compound	symmetry	system	method	result
Fe3Si	Fm-3m	Rh substituting for Fe (next to 8 Fe), 1 in 24	r2SCAN	density of states within about 0.4 eV of the Fermi level 0.780 states/eV per atom; spin polarisation near the Fermi level -49.02 %; net spin moment of the cell 52.69 μB; largest spin moment on one atom 2.673 μB
MoVS$_{2}$Se$_{2}$	P-6m2, #187	antimony at the molybdenum position (Sb$_{Mo}$), on 1 of 4 sublattice sites	rVV10	density of states within about 0.4 eV of the Fermi level 0.557 states/eV per atom; spin polarisation near the Fermi level -19.72 %; largest spin moment on one atom 0.741 μB
HfRu$_{3}$C	Pm-3m, #221	phosphorus at the carbon position (P$_{C}$), on 1 of 8 sublattice sites	rMS-RPBEl	density of states within about 0.4 eV of the Fermi level 0.325 states/eV per atom
Mn$_{3}$FeNi$_{12}$	Cmmm, #65	-	HSE06	density of states within about 0.4 eV of the Fermi level 0.222 states/eV per atom; spin polarisation near the Fermi level -10.59 %; largest spin moment on one atom 3.892 μB